Calculated properties

Calculations on an O atom (bonded to 4 In; 3.96 Å from the defect) at interstitial H (charge -1; as a hydroxyl; nearest metals Zn at 2.4 Å, In at 2.6 Å, In at 2.9 Å, In at 3.0 Å and In at 3.0 Å) in a-In-Zn-O (cation ratio In:Zn = 5:1) with DFT-r2SCAN (remark: not checked against measurements; a learned potential made the glass; the structure isn't a minimum in HSE06; it may ionize in a larger cell; metals trap two of the electrons, and in HSE06 such forms are almost never as stable as charge +1; includes a lasting rearrangement of the glass; without the cell's charged background, about 0.2 eV higher per unit of positive charge; with the core hole its sign may differ) yield an initial-state O 1s binding-energy shift (relative to its element's mean in the defect-free film) of -0.04 eV and an initial-state O 1s binding-energy shift (relative to the same atom without the defect) of 0.08 eV.